DFT (PBEsol) run on BaSrF2I2, free-standing 2D crystal (remark: doubtful: the cell and its end members may not have kept one structure) finished: mixing energy relative to isostructural SrFI and BaFI sheets = 9.107 meV atom⁻¹